Simulation summary

At the r2SCAN+rVV10 level, the reaction SiH4(g) → SiH3* + H* (dissociative adsorption; SiH3 goes to the P atom and H to the Ga atom) at the two atoms of one dimer (bare Ga and bare P) on (2×4) mixed-dimer phase of the bare GaP(001) surface (2.36 nm² cell) shows a d(Si-P) of the new bond, product of 2.23 angstrom and a d(H-Ga) of the new bond, product of 1.56 angstrom. At the r2SCAN+rVV10 level, the reaction Si2H6(g) → SiH3* + SiH3* (dissociative adsorption; SiH3 goes to the P atom and SiH3 to the In atom) at the two atoms of one dimer (bare In and bare P) on clean InP(001)-2×4 with mixed dimers (2.77 nm² cell) shows a d(Si-P) of the new bond, product of 2.23 angstrom and a d(Si-In) of the new bond, product of 2.78 angstrom.